Calculated properties

At the r²SCAN+rVV10 level, a single H2 molecule on freestanding single-layer 1H-MoS2 with a V_MoS6 vacancy complex (one Mo and all six neighbouring S removed) (chemisorbed in dissociated form) (remark: one such state, which may not be the lowest) shows a centre-of-mass height above the mid-plane of the sheet of 0.01 Å, a centre-of-mass distance from the centre of the defect measured parallel to the sheet of 2.14 Å, a Bader charge of the molecule's atoms together of -0.73 e, a minimum distance between H of the molecule and Mo of the sheet of 1.87 Å, a H-H distance between the molecule's formerly bonded atoms of 2.097 Å and a max. atomic displacement (sheet) of 0.05 Å.